Calculated properties

* clean copper (111) surface, reaction AlMe2* → AlMe* + Me* (further dissociation; following AlMe3 → AlMe2* + Me*; the grafted Al is bonded to three Cu of the surface), 0.88 nm² supercell: r2SCAN+rVV10 net Bader charge of the reacting Cu atom at the saddle point -0.07 e, net Bader charge of the reacting Al atom at the saddle point 1.91 e, net Bader charge of the reacting C atom at the saddle point -0.36 e